Computed values

Q: What does r²SCAN + transition-state theory with a kT/h prefactor give for V_O defect in the interface region of a-HfO₂ on a-InGa₃Zn₂O₈ (1.0 Å into the amorphous HfO2 from interface 1, total charge +1, reaction: H in the O vacancy → the vacancy + H on a nearby anion) (remark: one path at one site in one model; the products have a lower arrangement; not checked against measurements)?
A: The log10 of the ZPE-corrected reverse rate constant in s⁻¹ at 125 °C is 8.3 and the log10 of the ZPE-corrected reverse rate constant in s⁻¹ at 400 °C is 10.4.

Task: estimate the PBEsol result for Mn at the Σ13 (320)[001] symmetric tilt grain boundary in fcc Cu (substituting for Cu, 1.45 solute atoms per nm²).
Answer: magnetic moment of the Mn impurity 3.83 μ_B

Q: What does TASK on r²SCAN geometries give for Sb-doped Si₃Ge (P-4m2, 6.25% of Ge sites substituted, 7.5×10²⁰ cm⁻³) (ordered alloy, periodic dopants in charge state q = 0, undoped lattice parameters from r2SCAN, w/o SOC) (remark: not checked against measurements; the sampled k-points may miss some valleys)?
A: The electron Fermi energy (E_F − E_c) with the donors replaced by host atoms and their electrons compensated by jellium is 0.466 eV.

Task: estimate the r²SCAN result for interstitial Ta in monoclinic HfO2 (P21/c) (net spin 1 μB at charge +4 and 0 μB at charge +3) (remark: the spin is unsure; this method missed its lab check).
Answer: ε(+4/+3) − E_v 2.35 eV and E_c − ε(+4/+3) 2.23 eV